Calculated properties

Within r2SCAN+DMFT at 600 K with a fixed double counting, monoclinic Pr₂Fe₂Si₂C (space group C2/m) (remark: 4f levels left out; 4f moments left out) is found to have a magnetic ions' share of the states at the poorer edge of the gap by DMFT, taken as 0 if there is no gap or a wide band sets it of 0.00 % and a mean lasting moment of the Fe atoms by DMFT of 0.15 μB.
tetragonal MgNiSnO₄ (space group P4₁22) (double counting: following, bands: r2scan, kelvin: 600) was studied in r2SCAN+DMFT at 600 K, where its magnetic ions' share of the states at the poorer edge of the gap by DMFT, taken as 0 if there is no gap or a wide band sets it equals 0.00 %.